First-principles data

According to r²SCAN+rVV10, the etch step (*O)2SiF2 + PF5(g) → (*O)SiF3 + *OPF4 (PF5 breaking the Si-O back bond) on α-quartz SiO2(0001) with a geminal silanol density of 9.7 nm⁻² (A_cell = 1.44 nm²) has a slab HOMO energy vs. vacuum before the reaction step of -8.17 eV, a LUMO level of the slab before the etch step (E_vac = 0) of -1.95 eV and a change in outward dipole moment per cell from the initial surface to the transition state of -0.04 e Å.
At the r²SCAN+rVV10 level, the etch step (*Si)(*SiH)2SiH + HCl(g) → (*Si)(*SiH)SiHCl + *SiH2 (HCl breaking the Si-Si chain bond) on H-terminated Si(110) (one H per surface Si atom) (A_cell = 1.25 nm²) (remark: its k-points omit Γ, so the gap may be too wide) shows a slab HOMO energy vs. vacuum before the reaction step of -5.31 eV and a LUMO level of the slab before the etch step (E_vac = 0) of -3.23 eV.
At the r²SCAN+rVV10 level, the etch step (*N)2(*NH)SiH + HF(g) + H2O(g) → (*N)2SiHF···*NH2 + H2O(g) (HF adding across the Si-N back bond (to *NH), with H2O as the proton's relay) on β-Si3N4(0001) with 6.0 NH2 and 6.0 NH per nm² (1.50 nm² cell) shows a slab HOMO energy vs. vacuum before the reaction step of -4.33 eV, a LUMO level of the slab before the etch step (E_vac = 0) of -0.54 eV and a change in outward dipole moment per cell from the initial surface to the transition state of -0.71 e Å.
At the r²SCAN+rVV10 level, the reaction O-H* + AlMe2(OiPr) → O-AlMe(OiPr)* + CH4 (first ligand exchange) on hydroxylated monoclinic HfO2(-111), with 2.3 terminal OH and 2.3 bridging OH per nm² (A_cell = 1.31 nm²) shows a slab HOMO energy vs. vacuum before reaction of -7.02 eV, a vacuum-aligned lowest empty level of the slab before the surface reaction of -2.18 eV and a change in outward dipole moment per cell from the initial surface to the transition state of 0.13 e Å.